Q: What does r²SCAN give for an O atom (bonded to 2 Ga and 1 Zn; 3.40 Å from the defect) at an O vacancy holding one H (charge -1; as H on metal; the missing O was bonded to 1 In and 2 Ga; nearest metals Ga at 1.7 Å, Ga at 1.8 Å, In at 2.4 Å, Zn at 2.8 Å and Zn at 3.2 Å) in amorphous InGaZnO4 (remark: not checked against measurements; a learned potential made the glass; metals trap two of the electrons, and in HSE06 such forms are almost never as stable as charge +1; without the cell's charged background, about 0.2 eV higher per unit of positive charge; with the core hole its sign may differ)?
A: The initial-state O 1s binding energy relative to the average for oxygen in the defect-free film is 0.30 eV and the initial-state contribution to the O 1s binding energy shift, referenced to the same atom with no defect present is 0.09 eV.

Q: What does r²SCAN give for an O atom (bonded to 1 In and 2 Ga; 2.79 Å from the defect) at an O vacancy holding one H (charge -1; as H on metal; the missing O was bonded to 1 In and 2 Ga; nearest metals In at 1.9 Å, Ga at 2.0 Å, Ga at 2.8 Å, Ga at 3.5 Å and Ga at 3.6 Å) in a-InGaO (In:Ga = 1:5) (remark: not checked against measurements; a learned potential made the glass; it may ionize in a larger cell; metals trap two of the electrons, and in HSE06 such forms are almost never as stable as charge +1; without the cell's charged background, about 0.2 eV higher per unit of positive charge; with the core hole its sign may differ)?
A: The initial-state O 1s binding energy relative to the average for oxygen in the defect-free film is 0.17 eV and the initial-state contribution to the O 1s binding energy shift, referenced to the same atom with no defect present is -0.06 eV.